We ran HSE06-D3(BJ)//r2SCAN+rVV10 on tricarbonyl(trimethylenemethane)ruthenium adsorbed on a full inhibitor layer of octylphosphonic acid (bound by OctPO3H2 + OH* → PC8H18O3* + H2O; 0.7 per nm²) on model SiOCH: methylated a-SiO₂, 2.8 Si-CH₃ nm⁻², 1.4 OH nm⁻² (A = 1.45 nm² per cell) (remark: not checked against measurements; one patch of a glass that a learned potential made; the slab may have a lower form) and found that its adsorption energy for molecular (undissociated) adsorption, negative if favorable is -0.72 eV.